Lu-doped polar orthorhombic HfO$_{2}$ (Pca2₁) with Lu on 6.25% of cation sites and charge-compensating vacancies on 1.56% of O sites, (111) film at -2% biaxial strain, one quasi-random Hf30Lu2O63 cell | r²SCAN+rVV10 | mean Bader charge of Lu: 2.20 e | mean Bader charge of Hf: 2.72 e | mean Bader charge of O: -1.37 e